{"formula": "SnSiO4", "sg": "Pc", "xc": "SevenNet-0 (machine-learned potential)", "θD from elastic constants [K]": 281.0}
{"formula": "Be2Ge2PSb3", "sg": "C2", "xc": "DFT (PBEsol)", "θD from elastic constants [K]": 332.5}
{"formula": "SrAgO2 (strontium silver oxide)", "sg": "C2/m", "xc": "DFT (PBEsol)", "θD from elastic constants [K]": 316.6}
{"formula": "TiP4 (titanium phosphide)", "sg": "C2/c", "xc": "MACE-MPA-0 (machine-learned potential)", "θD from elastic constants [K]": 504.7}
{"formula": "SrAu2SiTe3Se", "sg": "P1", "xc": "PET-OMat-S (machine-learned potential)", "θD from elastic constants [K]": 113.3}
{"formula": "Pt3RhNi2Al6", "sg": "I4mm", "xc": "SevenNet-0 (machine-learned potential)", "θD from elastic constants [K]": 242.2}
{"formula": "intermetallic Pd4Ni4Pt", "sg": "I4/mmm", "xc": "EAM (force field)", "θD from elastic constants [K]": 297.3}
{"formula": "Ni4Au3In2", "sg": "C2/m", "xc": "MACE-MPA-0 (machine-learned potential)", "θD from elastic constants [K]": 182.2}